Mg16S15Br (I-43m) was studied in DFT (PBEsol), where its shear modulus equals 16 GPa and its Young's modulus equals 42 GPa.

Sc2(SeO3)(SeO4)(TeO3) (P21/c, No. 14) was studied in r²SCAN+rVV10, where its shear modulus equals 29 GPa and its Young's modulus equals 71 GPa.

BaLa2MgO5 (I4/mcm, No. 140) was studied in r2SCAN meta-GGA, where its shear modulus equals 62 GPa and its Young's modulus equals 157 GPa.

Within r2SCAN meta-GGA, Gd6FeBi2 (P-62m, No. 189) is found to have a shear modulus of 30 GPa and a Young's modulus of 76 GPa.